Computed values

Ge1 Li1 Sb1 Se3 (P2₁) by r²SCAN+rVV10 → net magnetic moment 0.00 μB/atom
Nb1 O48 Si15 Zn16 (P1) by DFT (r2SCAN) (remark: the magnetic order is undecided) → net magnetic moment 0.01 μB/atom
Ir1 Zr3 (I4̄2m) by DFT (r2SCAN) → net magnetic moment 0.06 μB/atom
AlGeSe3 (R-3) by r²SCAN+rVV10 → net magnetic moment 0.00 μB/atom
BaSr15Cu8O24 (C2) by r²SCAN+U → net magnetic moment 0.00 μB/atom
Hg2Ni2SF6 (Fd-3m) by DFT (r2SCAN) → net magnetic moment 0.00 μB/atom
Ag2 S1 Sn1 Te3 Zn1 (Cm) by HSEsol → net magnetic moment 0.00 μB/atom
Mo1 N2 Zr1 (P6̄m2) by DFT (r2SCAN) → net magnetic moment 0.00 μB/atom
Ba3 Mg1 Tl1 (Pmc2₁) by r²SCAN+rVV10 → net magnetic moment 0.07 μB/atom
KLaTiO4 (P4/nmm) by r²SCAN+rVV10 → net magnetic moment 0.00 μB/atom
stannite Cu2CdSiTe4 (I-42m) by optB86b-vdW → net magnetic moment 0.00 μB/atom
ThSc2Co (Cmcm) by r²SCAN+rVV10 → net magnetic moment 0.00 μB/atom
F3 Li1 Pb1 (R3c) by DFT (r2SCAN) → net magnetic moment 0.00 μB/atom
Li8 Nb1 O6 (P1̄) by r²SCAN+rVV10 → net magnetic moment 0.00 μB/atom
FeGeO3 clinopyroxene (C2/c) by hybrid DFT (HSE06) → net magnetic moment 0.00 μB/atom
B6 Ba6 Hf1 O18 Sr1 (R3̄) by DFT (r2SCAN) → net magnetic moment 0.00 μB/atom
ScU4N5 (I4/mmm) by DFT (r2SCAN) (remark: the magnetic order is undecided) → net magnetic moment 0.00 μB/atom
Ba1 Cs4 I6 (R3̄c) by r²SCAN+rVV10 → net magnetic moment 0.00 μB/atom
cesium graphite (P6/mmm) by DFT (r2SCAN) → net magnetic moment 0.00 μB/atom
Zn2SeS (P3m1) by r²SCAN+rVV10 → net magnetic moment 0.00 μB/atom
KSn(C2O4)F (P21/c) by r²SCAN+rVV10 → net magnetic moment 0.00 μB/atom
lanthanum copper oxyselenide (P4/nmm) by hybrid DFT (HSE06) → net magnetic moment 0.00 μB/atom
magnesioferrite (magnesium ferrite) by r²SCAN+U → net magnetic moment 0.00 μB/atom; vs measured: saturation moment per atom 0.157 μB (spinel)
Hf3 Ni7 (P1̄) by DFT (r2SCAN) → net magnetic moment 0.00 μB/atom